Simulation summary

formula	method	triplet above the ground state [eV]
hBN with C on B(0,0) B(1,2) N(1,1) N(1,2) and O on N(-1,1) and Be on B(-1,1) at (+1, +1)% strain	ΔSCF with r2SCAN	1.51